At the r2SCAN+rVV10 level, PtGe₂Te₂Se₂ (C2/m, #12) shows a hole DOS mass mdh of 0.82 m0, an effective density of states at the valence band edge at room temperature of 1.9e+19 cm^-3 and an energy separation between the two highest valence bands of 0.20 eV.
According to HSE06, La₃FeSiS₇ (P6₃, #173) has a theoretical energy band gap of 0.97 eV.
According to r²SCAN, FePd2 (P-3m1) has a perceptual lightness L* of 82, an a* of 2, a color parameter b* of 0.00 and a C*ab of 2.
At the r2SCAN+rVV10 shifted to the HSE06 gap level, As₂Te₂Se (R3̄m, #166) shows a n∞ of 5.83, an optical permittivity ε_opt of 34.0, a n(589 nm) of 6.83, a long-wavelength refractive-index anisotropy of 0.835, a double refraction for 589 nm light of 2.040 and a photon energy at which the direct absorption coefficient reaches 1 μm⁻¹ of 1.03 eV.